Compound & Symmetry & Case & Method & Remark & Result \\
\hline
alpha-Ti & P63/mmc & Mg substituting for Ti, 1 in 36 & BEEF-vdW & - & density of states within about 0.4 eV of the Fermi energy 1.304 states/eV per atom \\
MgNi2In & P63/mmc & - & DFT-PBEsol & - & c33 260.6 GPa; c44 32.32 GPa; Poisson's ratio (Voigt–Reuss–Hill average) 0.317; speed of sound (longitudinal, polycrystalline) 4.984 km s⁻¹; S-wave velocity of the polycrystalline material 2.579 km s⁻¹; θ_D from elastic constants 349.7 K \\
zinc-blende BeSe & - & C incorporated on the Se sublattice, 1 of 27 replaced & DFT (r2SCAN) & doubtful: the moment doesn't fit the electron count, so bands are partly filled on this k-mesh & total spin moment m_s of the cell 1.185 μ_B; largest on-site spin moment 0.319 μ_B \\
tetragonal Ge2Hf3 & P4/mbm & (101) facet, 6.5 Å thick film & optB88-vdW & doubtful: it includes the strain energy of another functional's geometry & surface energy per unit area 2.23 J/m^2 \\